Computed values

With transition-state theory on rev-vdW-DF2//r²SCAN+rVV10 (no better than guessing on published processes), we obtain for the initial uptake of bis(ethylcyclopentadienyl)ruthenium after the inhibitor pivalic acid (100 Pa; a full layer wherever it stays) on bare Cu(111) versus methylated amorphous SiO2 (a model of SiOCH), with 2.8 Si-CH3 and 1.4 OH per nm² (precursor at 10 Pa) (remark: this method missed its lab check on sticking probabilities; first steps on ideal surfaces, not a film's selectivity; one patch of a glass that a learned potential made; the limits are for a further step that takes 1 s or no time; the slab may have a lower form; this approach missed its lab check on selectivity; uptake on Cu(111) is rough; uptake on SiOCH may be too high) a lower limit of log10 of the uptake-rate ratio Cu(111)/SiOCH at 150 °C of -7.0 and an upper bound on log10 of the uptake-rate ratio, Cu(111) to SiOCH, at 150 °C of -4.1.